Calculated properties

SiH₃SiH₂SiH₂ on a tetragonal MoSi₂(110) surface terminated by both Mo and Si atoms by rev-vdW-DF2 (remark: a bond is so stretched that an adsorbate may be little more than its pieces) => Bader charge on the adsorbate (net) -0.65 e, ΔWF on adsorption, 1.25 nm² per adsorbate 0.02 eV, highest unscaled harmonic adsorbate frequency ω_max 2111 cm^-1